Computed values

LaRh [Cmcm] / r²SCAN / density 8.51 g/cm3 / formation energy with respect to competing phases 44 meV atom⁻¹ / E_coh 5.45 eV atom⁻¹ / electronic density of states at the Fermi level N(E_F) 0.34 per eV per atom
Sillén-type BaBiO2Br / r2SCAN+rVV10 / density 6.71 g/cm3 / formation energy with respect to competing phases -76 meV atom⁻¹ / E_coh 4.58 eV atom⁻¹
Zr7TiTa8C16 [P-1] / r²SCAN / density 10.20 g/cm3 / E_coh 8.07 eV atom⁻¹ / electronic density of states at the Fermi level N(E_F) 0.292 per eV per atom
Ca3MgS4 [P4/mmm] / r2SCAN+rVV10 / density 2.62 g/cm3 / formation energy with respect to competing phases 42 meV atom⁻¹ / E_coh 4.84 eV atom⁻¹
TmCo6Si4 [No. 187] / r²SCAN / density 8.03 g/cm3 / formation energy with respect to competing phases 2 meV atom⁻¹ / electronic density of states at the Fermi level N(E_F) 0.46 per eV per atom
In4GeSb2Te [No. 121] / r²SCAN / density 5.51 g/cm3 / formation energy with respect to competing phases -2 meV atom⁻¹ / E_coh 2.84 eV atom⁻¹
Sr3Pd2Ga9 [No. 71] / r2SCAN+rVV10 / density 6.61 g/cm3 / formation energy with respect to competing phases 59 meV atom⁻¹ / E_coh 3.57 eV atom⁻¹ / electronic density of states at the Fermi level N(E_F) 0.34 per eV per atom
palmierite-type Ba3V2O8 / r²SCAN / density 5.16 g/cm3 / formation energy with respect to competing phases -141 meV atom⁻¹ / E_coh 6.08 eV atom⁻¹ [experimental value: density 5.14 g/cm³ (hexagonal, 298 K)]
Rb2SeCl4 [No. 139] / r²SCAN / density 2.78 g/cm3 / formation energy with respect to competing phases 30 meV atom⁻¹ / E_coh 2.78 eV atom⁻¹
Sc2Mn3Si [No. 194] / r²SCAN / density 4.86 g/cm3 / formation energy with respect to competing phases 39 meV atom⁻¹ / E_coh 4.11 eV atom⁻¹ / electronic density of states at the Fermi level N(E_F) 0.73 per eV per atom
Nb5Al3 [I4/mcm] / r2SCAN+rVV10 / density 6.62 g/cm3 / formation energy with respect to competing phases 51 meV atom⁻¹ / E_coh 5.94 eV atom⁻¹ / electronic density of states at the Fermi level N(E_F) 0.54 per eV per atom
LiZnGe [P-6m2] / r2SCAN+rVV10 / density 5.05 g/cm3 / formation energy with respect to competing phases -8 meV atom⁻¹ / E_coh 2.72 eV atom⁻¹ / electronic density of states at the Fermi level N(E_F) 0.15 per eV per atom
Nb2C [Pnma] / LDA / density 8.09 g/cm3 / formation energy with respect to competing phases -33 meV atom⁻¹ / electronic density of states at the Fermi level N(E_F) 0.30 per eV per atom [experimental value: Nb2C (phase not stated): density 7.83 g/cm³]
MnBO3 [No. 15] / r²SCAN / density 4.17 g/cm3 / formation energy with respect to competing phases 8 meV atom⁻¹ / E_coh 5.91 eV atom⁻¹
Er4BTe3 [No. 65] / r2SCAN+rVV10 / density 8.54 g/cm3 / formation energy with respect to competing phases 45 meV atom⁻¹ / electronic density of states at the Fermi level N(E_F) 0.27 per eV per atom
Pr4BBr5 [C2/m] / r2SCAN+rVV10 / density 5.31 g/cm3 / formation energy with respect to competing phases -6 meV atom⁻¹ / electronic density of states at the Fermi level N(E_F) 0.40 per eV per atom
AgCuHgSnS4 [No. 82] / r²SCAN / density 5.60 g/cm3 / formation energy with respect to competing phases 3 meV atom⁻¹ / E_coh 3.12 eV atom⁻¹
Ag2BiCuSe4 [No. 121] / r2SCAN+rVV10 / density 6.41 g/cm3 / formation energy with respect to competing phases 121 meV atom⁻¹ / E_coh 3.10 eV atom⁻¹ / electronic density of states at the Fermi level N(E_F) 0.59 per eV per atom
CaZrTi2O7 [No. 2] / r²SCAN / density 4.44 g/cm3 / formation energy with respect to competing phases -6 meV atom⁻¹ / E_coh 6.87 eV atom⁻¹
HfSnO4 [Pmn21], no spin / r²SCAN / density 8.10 g/cm3 / E_coh 6.31 eV atom⁻¹
La2Pt7In12 [No. 174] / r²SCAN / density 11.12 g/cm3 / formation energy with respect to competing phases 45 meV atom⁻¹ / E_coh 4.35 eV atom⁻¹ / electronic density of states at the Fermi level N(E_F) 0.40 per eV per atom
CuBe8Sn4Si3P16 [I-4] / r²SCAN / density 3.40 g/cm3 / formation energy with respect to competing phases 80 meV atom⁻¹ / E_coh 3.89 eV atom⁻¹ / electronic density of states at the Fermi level N(E_F) 0.21 per eV per atom
LiLa8Zn7C8 [Cm] / r²SCAN / density 5.63 g/cm3 / formation energy with respect to competing phases 37 meV atom⁻¹ / E_coh 4.65 eV atom⁻¹ / electronic density of states at the Fermi level N(E_F) 0.75 per eV per atom
Nb2MoSi [P42/nbc], no spin / r²SCAN / density 7.91 g/cm3 / E_coh 6.21 eV atom⁻¹ / electronic density of states at the Fermi level N(E_F) 0.519 per eV per atom